Calculated properties

HSE06 hybrid DFT predicts that orthorhombic LiBiNpS₄ [Imma] has a calculated bandgap energy of 1.75 eV.
r2SCAN+rVV10 predicts that Rb3La2NpS6 [C2/m] has a m_e* along b of 0.60 m_e, an effective electron mass at 6° to the a direction of 0.64 m_e and a m_e* at 6° from the ab-plane normal of 0.71 m_e.